Calculated properties

Q: What does PET-OMat-S (machine-learned potential) give for trigonal CaCd$_{2}$P$_{2}$(11$\bar{2}$0) surface [P$\bar{3}$m1] (8.6 Å film)?
A: The surface energy per unit area is 0.70 J/m².

Task: estimate the MACE-MPA-0 (machine-learned potential) result for the (110) surface of MoGeSi [C2/m] (12.0 Å film).
Answer: surface energy per unit area 1.86 J/m²

Q: What does SevenNet-l3i5+D3(BJ) (machine-learned potential) give for the (001) surface of BaLa2HfO6 [P21/c] (17.4 Å film)?
A: The surface energy per unit area is 1.16 J/m².

Task: estimate the PBEsol result for rhombohedral ordered AlP$_{0.5}$As$_{0.5}$(11$\bar{2}$0) surface [R3m] (5.9 Å film).
Answer: surface energy per unit area 0.94 J/m²

Q: What does PET-OMat-S (machine-learned potential) give for rhombohedral Li$_{5}$TlIn(11$\bar{2}$0) surface [R3m] (6.8 Å film)?
A: The surface energy per unit area is 0.60 J/m².

In the lab, In (I4/mmm) shows a mean surface energy of 0.63 J/m² (generally measured just below the melting point).
Task: estimate the rSCAN result for hexagonal In(0001) surface [P6$_{3}$/mmc] (5.4 Å film) (remark: doubtful: it includes the strain energy of another functional's geometry).
Answer: surface energy per unit area 0.34 J/m²

Task: estimate the PBEsol result for cubic SrB$_{6}$(110) surface [Pm$\bar{3}$m] (11.8 Å film).
Answer: surface energy per unit area 3.05 J/m²

Task: estimate the SevenNet-l3i5 (machine-learned potential) result for the (010) surface of ZrTiSi2 [Pmn21] (20.1 Å film).
Answer: surface energy per unit area 2.22 J/m²

Q: What does PBEsol give for orthorhombic GaAl$_{2}$As$_{3}$(001) surface [Immm] (16.8 Å film)?
A: The surface energy per unit area is 0.88 J/m².

Q: What does r2SCAN+SOC give for rhombohedral PTaC$_{2}$(11$\bar{2}$0) surface [R3m] (9.1 Å film) (remark: doubtful: it includes the strain energy of another functional's geometry)?
A: The surface energy per unit area is 1.10 J/m².

Q: What does MACE-MPA-0 (machine-learned potential) give for the (11-20) surface of Ti2PtNiGe2 [R3m] (6.1 Å film)?
A: The surface energy per unit area is 1.65 J/m².

Q: What does PBE give for orthorhombic PtPb$_{4}$(001) surface [Ccce] (13.3 Å film) (remark: doubtful: it includes the strain energy of another functional's geometry)?
A: The surface energy per unit area is 0.48 J/m².

Task: estimate the WC result for the (001) surface of rock-salt InN [Fm-3m] (14.0 Å film) (remark: doubtful: it includes the strain energy of another functional's geometry).
Answer: surface energy per unit area 0.93 J/m²

Q: What does MACE-MPA-0 (machine-learned potential) give for orthorhombic ordered Ta$_{0.5}$Nb$_{0.5}$As$_{0.5}$P$_{0.5}$(010) surface [Imm2] (8.5 Å film)?
A: The surface energy per unit area is 2.16 J/m².

Task: estimate the PBE+D3 result for the (11-20) surface of CdZnTe2 [P3m1] (9.0 Å film) (remark: doubtful: it includes the strain energy of another functional's geometry).
Answer: surface energy per unit area 0.38 J/m²

Task: estimate the PBE result for monoclinic SnPbSi$_{3}$CGe$_{4}$(010) surface [Cm] (5.8 Å film).
Answer: surface energy per unit area 0.57 J/m²

Task: estimate the PET-MAD-S 1.6 (machine-learned potential) result for orthorhombic HfTiN(100) surface [Cmmm] (6.9 Å film).
Answer: surface energy per unit area 2.24 J/m²

Q: What does SevenNet-l3i5 (machine-learned potential) give for orthorhombic RbO(100) surface [Immm] (10.4 Å film)?
A: The surface energy per unit area is 0.37 J/m².

Task: estimate the PET-OMat-S (machine-learned potential) result for cubic BeFeNiSi(110) surface [F$\bar{4}$3m] (9.5 Å film).
Answer: surface energy per unit area 2.02 J/m²

Q: What does PET-MAD-S 1.6 (machine-learned potential) give for monoclinic W$_{2}$MoGe$_{3}$Si$_{3}$(010) surface [Cm] (7.0 Å film)?
A: The surface energy per unit area is 1.84 J/m².

Q: What does LDA give for the (001) surface of NiAl2 [Immm] (8.0 Å film) (remark: doubtful: it includes the strain energy of another functional's geometry)?
A: The surface energy per unit area is 1.94 J/m².

Task: estimate the LDA result for the (11-20) surface of Al3P2As [P3m1] (3.9 Å film) (remark: doubtful: it includes the strain energy of another functional's geometry).
Answer: surface energy per unit area 0.83 J/m²

Task: estimate the MACE-MPA-0 (machine-learned potential) result for hexagonal ScHf$_{3}$(0001) surface [P6$_{3}$/mmc] (10.1 Å film).
Answer: surface energy per unit area 1.52 J/m²

Task: estimate the r2SCAN+rVV10 result for rhombohedral PbSnSSe(11$\bar{2}$0) surface [R3m] (8.5 Å film) (remark: doubtful: it includes the strain energy of another functional's geometry).
Answer: surface energy per unit area 0.35 J/m²

Task: estimate the LDA result for orthorhombic ZrSi$_{2}$(001) surface [Cmcm] (9.2 Å film) (remark: doubtful: it includes the strain energy of another functional's geometry).
Answer: surface energy per unit area 1.83 J/m²

Q: What does PBE give for the (11-20) surface of Pb2SnSSe2 [P3m1] (4.3 Å film)?
A: The surface energy per unit area is 0.15 J/m².

In experiments on Co (Fm-3m), the mean surface energy is 2.282 J/m² (high temperature, near melting point).
Q: What does RPBE give for fcc Co(001) surface (13.8 Å film) (remark: doubtful: it includes the strain energy of another functional's geometry)?
A: The surface energy per unit area is 2.18 J/m².

Q: What does WC give for zinc-blende InSb(110) surface (6.9 Å film) (remark: doubtful: it includes the strain energy of another functional's geometry)?
A: The surface energy per unit area is 0.49 J/m².

Task: estimate the r2SCAN result for the (100) surface of LaGeSn [I-4m2] (8.7 Å film).
Answer: surface energy per unit area 0.71 J/m²

Q: What does MACE-MPA-0 (machine-learned potential) give for the (110) surface of chalcopyrite AgInSe2 [I-42d] (6.4 Å film)?
A: The surface energy per unit area is 0.29 J/m².

Task: estimate the r2SCAN result for the (11-20) surface of InGaPSb [P3m1] (6.3 Å film) (remark: doubtful: it includes the strain energy of another functional's geometry).
Answer: surface energy per unit area 0.57 J/m²

Task: estimate the PBE result for the (11-20) surface of Nb2CN [P3m1] (5.0 Å film).
Answer: surface energy per unit area 1.31 J/m²